Simulation summary

formula  symmetry  method  result
ZrSnC$_2$  P3m1  PBEsol on HSE06 bands with spin–orbit coupling  μ$_n$ (directional avg., T = 300 K) 251.3 cm² V⁻¹ s⁻¹; electron mobility (⊥ c, 300 K) 374.8 cm² V⁻¹ s⁻¹; c-axis electron mobility μ$_n$ (300 K) 4.407 cm² V⁻¹ s⁻¹; hole mobility at 300 K averaged over x, y and z 41.97 cm² V⁻¹ s⁻¹; μ$_h$ in the basal plane at 300 K 23.82 cm² V⁻¹ s⁻¹; μ$_h$ along c at 300 K 78.28 cm² V⁻¹ s⁻¹
BaAu$_2$HfSe$_3$S  P1  r2SCAN  electron band mass 0.56 mₑ
CaMgTl2I6  Pm  rVV10  lowest optical-branch frequency at the BZ center (negative for an imaginary mode) 22.27 cm^-1
Ta2NbMoP4  Pmm2  HSE06  computed VBM–CBM gap 0.00 eV